First-principles data

| compound | space group | system | functional | remark | result |
|---|---|---|---|---|---|
| Ba2Ca2Ag4TeS3F4 | I4mm | - | r²SCAN | - | enthalpy of formation -2.18 eV/atom |
| Ti5GaSb2 | I4/mcm | - | PBEsol | without LO-TO splitting | highest-frequency Γ mode without LO–TO splitting 332 cm-1 |
| Ni5Si | Cmmm | - | LDA+SOC | - | N(E) within ~0.2 eV of E_F 1.255 states/eV per atom; highest spin magnetic moment among all atomic sites 0.001 Bohr magnetons |
| EuNiSi2(001) surface | Cmcm | 8.0 Å slab | r²SCAN | not the ground state | N(E) within ~0.2 eV of E_F 1.326 states/eV per atom; spin polarization near E_F 63.30 %; highest spin magnetic moment among all atomic sites 6.840 Bohr magnetons |
| TiCr3Te8 | R-3m | - | PBEsol+DMFT | - | largest screened d-shell local moment in the paramagnetic phase 3.123 Bohr magnetons; max. instantaneous d moment 3.389 Bohr magnetons |
| Ti6CuGa2 | P-62m | neutral V_Ga center, relative to the pure elements, supercell of 27 atoms | LDA | doubtful: it includes the strain energy of another functional's geometry | formation energy 3.38 eV |
| FrNa2P(100) surface | Pmmn | 7.4 Å slab | r2SCAN+D4 | - | electron affinity χ 2.59 eV |
| CaCoGa4 | Pmma | (001) surface, 20.3 Å film | r²SCAN | - | surface energy 1.03 J/m^2 |